Calculated properties

Task: estimate the rev-vdW-DF2 result for the band of the O-H stretch of OH bonded to Hf and Si (one mode per cell) at the reacting site before the step O-Hf(OMe)3* + H2O → O-Hf(OH)(OMe)2* + MeOH (earlier: Hf(OMe)4 monomer binds at O-H and loses OMe as MeOH) on α-cristobalite SiO2(101) with 4.9 single silanols per nm² (1.6 nm² cell).
Answer: mean length of the stretching bonds 0.980 Å